Calculated properties

Calculations on TiSi3C4 [P3m1] (+0.8% strain applied along the [0001] axis) with HSE06 yield a calculated energy band gap of 1.61 eV.
Calculations on BiRb3Se4 [I-43m] with evGW0@PBEsol yield a calculated energy band gap of 2.39 eV.
With rev-vdW-DF2, we obtain for In2CdGeSb3As [Cm] a calculated energy band gap of 0.00 eV.
With MVS, we obtain for WLuN3 [R3c] a calculated energy band gap of 2.09 eV.
Calculations on τ-manganese aluminum [P4/mmm] (+1% uniaxial deformation along [100], cell otherwise fixed) with HISS yield a calculated energy band gap of 0.00 eV.
Calculations on 4H-Cu [P63/mmc] with vdW-DF-cx yield a calculated energy band gap of 0.00 eV. Experiment gives Cu (Fm-3m) a band gap of 0 eV (a metal, no gap).
Calculations on ScSbSe3 [P2_1/m] with HSE06+D3(BJ) yield a calculated energy band gap of 0.99 eV.
With PBEsol, we obtain for PtLaO4 [P-1] a calculated energy band gap of 0.00 eV.